Computed values

We ran DFT-LDA on Sr2N2Cl (C2/c) (remark: doubtful: it includes the strain energy of another functional's geometry) and found that its heat of formation is -1.73 eV/atom.

When a V_As^× center in InB3P2As2 (Amm2) (supercell size: 72 atoms) is calculated with r2SCAN meta-GGA, the density of states N(E) averaged over approximately EF ± 0.4 eV is 0.121 states/eV per atom.

When Y4AgZn(110) surface (P4/mmm) (5.0 Å slab) is calculated with HSE06 hybrid DFT, the density of states N(E) averaged over approximately EF ± 0.2 eV is 0.841 states/eV per atom.

We ran DFT-LDA on delafossite copper gallium oxide (remark: doubtful: it includes the strain energy of another functional's geometry) and found that its heat of formation is -1.53 eV/atom.

We ran r2SCAN meta-GGA on a Ge_Co center in Co2HfSi2 (I4/mmm) (1 in every 10 substituted) and found that its substitution energy E_sub is 2.67 eV.

We ran BEEF-vdW on a v_Pd^× center (site 3 of 5) in VPd14Ga (P4/mmm) (32-atom supercell, referenced to the pure elements) (remark: doubtful: it includes the strain energy of another functional's geometry) and found that its formation energy E_f is 1.23 eV.

When the (010) surface of Pt4Pd3 (Immm) (7.8 Å film) is calculated with GGA-PBEsol, the surface energy is 2.08 J/m².

When a neutral Au-on-In antisite (11-fold site) in BaAu4In6 (P-6m2) (33-atom cell, from the pure elements) is calculated with r2SCAN meta-GGA (remark: doubtful), the formation energy E_f is 0.13 eV.

When a V_Cu^× center in Ca3Ni6Cu2Al (C2/m) (supercell size: 36 atoms) is calculated with BEEF-vdW, the density of states N(E) averaged over approximately EF ± 0.4 eV is 0.642 states/eV per atom.

When TaCo6Si6 (P6/mmm) is calculated with PET-OMat-S (machine-learned potential), the mean atomic volume is 11.8 Å³/atom.

We ran r2SCAN+SOC on TiV2Ru (F-43m) and found that its mean atomic volume is 13.8 Å³/atom.

When orthorhombic cadmium stannate(010) surface (9.9 Å slab) is calculated with r2SCAN meta-GGA, the IP is 6.05 eV.

When Fe2Pd5Pt (I4/mmm) is calculated with DFT-LDA, the magnetic moment per atom is 1.05 μB/atom.

When Ca2Pt7ZnP3 (I-4m2) is calculated with r2SCAN+SOC, the density of states N(E) averaged over approximately EF ± 0.4 eV is 0.310 states/eV per atom.

When CeSbTe(001) surface (P4/nmm) (9.0 Å slab) is calculated with GGA-PBEsol, the density of states N(E) averaged over approximately EF ± 0.2 eV is 3.239 states/eV per atom, the spin polarization ratio near the Fermi energy is 88.93 % and the maximum spin magnetic moment on a single atom is 0.646 Bohr magnetons.

We ran BEEF-vdW on a neutral O interstitial in MnSb4Se7 (C2/m) (36-atom cell) (remark: not the ground state; doubtful: the moment doesn't fit the electron count, so bands are partly filled on this k-mesh) and found that its total magnetic moment per cell is 13.5 Bohr magnetons and its maximum spin magnetic moment on a single atom is 4.178 Bohr magnetons.